Calculated properties

| Formula | Space group | Theory | Cell volume per atom [Å³ per atom] |
|---|---|---|---|
| TiTaW₂N₄ | P3m1, trigonal | PET-OMAD-S (machine-learned potential) | 12 |